Simulation summary

At the PBEsol level, TaW2CN2 (P3m1) shows an electronic DOS in a window of about ±0.2 eV centered on the Fermi energy of 0.310 states/eV per atom, a Drude ħω_p (rms average over x, y and z) of 4.385 eV, a ħω_p,ab of 4.653 eV, a c-axis Drude plasma frequency of 3.790 eV, a product of resistivity and electron mean free path, averaged over directions of 12.95 10⁻¹⁶ Ω m² and a bulk resistivity × MFP, basal plane of 11.79 10⁻¹⁶ Ω m².
According to LDA, Bi<sub>2</sub>Sb<sub>2</sub>As<sub>3</sub>Br<sub>3</sub> (Cm) (uniaxially strained by -1.2% along [010]) has an electronic DOS in a window of about ±0.2 eV centered on the Fermi energy of 0.266 states/eV per atom.